DFT results

r2SCAN+U run on tetragonal Ni₁₈MnO₂₀ (I4/mmm) finished: modulus of elasticity in shear = 102 GPa, modulus of elasticity in tension = 262 GPa
DFT (r2SCAN) run on Al6C3N2 (R-3m) finished: modulus of elasticity in shear = 125 GPa, modulus of elasticity in tension = 308 GPa
DFT (PBEsol) run on Nb4SiTe4 (Pbam) finished: modulus of elasticity in shear = 16 GPa, modulus of elasticity in tension = 40 GPa
DFT (r2SCAN) run on monoclinic Sc₃CoSi₃ (C2/m) finished: modulus of elasticity in shear = 83 GPa, modulus of elasticity in tension = 201 GPa
r2SCAN+rVV10 run on trigonal Sc₂CoCuSn₂ (P3m1) finished: modulus of elasticity in shear = 56 GPa, modulus of elasticity in tension = 138 GPa
DFT (r2SCAN) run on orthorhombic Bi₃SbO₇ (Cmcm) finished: modulus of elasticity in shear = 64 GPa, modulus of elasticity in tension = 167 GPa
DFT (r2SCAN) run on ZrMn6Ga2Sn4 (P6/mmm) finished: modulus of elasticity in shear = 57 GPa, modulus of elasticity in tension = 139 GPa
DFT (r2SCAN) run on D024 TiPd₃ (P6₃/mmc) finished: modulus of elasticity in shear = 89 GPa, modulus of elasticity in tension = 232 GPa